First-principles data

According to DFT-LDA, the ZB gallium monoarsenide (110) surface (6.1 Å film) (remark: doubtful: it includes the strain energy of another functional's geometry) has an E_surf of 0.83 J m⁻². Experimentally, it has a surface energy of 0.87 J/m² ((110) face, fracture energy, fracture experiments).